cubic Ti-Ni-Au compound TiNi4Au (F-43m, #216), neutral V_Au, 24 atoms per supercell by r2SCAN -> mean outward shift of the defect site's first shell of neighbours -0.030 Å, largest shift of a host atom 0.057 Å
tetragonal nickel cobalt oxide (NiCo2O4) (I41/amd, #141), neutral Co_Ni, 28 atoms per supercell by r2SCAN (remark: doubtful: the run may have ended in a false, metastable or unconverged electronic or spin state) -> mean outward shift of the defect site's first shell of neighbours -0.033 Å, largest shift of a host atom 0.161 Å
tetragonal hafnium vanadium platinum nitride (Hf2VPtN) (P4/mmm, #123), neutral Hf_V, 30 atoms per supercell by r2SCAN -> mean outward shift of the defect site's first shell of neighbours 0.112 Å, largest shift of a host atom 0.112 Å
ZrTiSe4 (C2/m), neutral Se vacancy (next to 2 Ti and 1 Zr), 36-atom cell by r2SCAN+D3(BJ) -> mean outward shift of the defect site's first shell of neighbours 0.380 Å, largest shift of a host atom 0.400 Å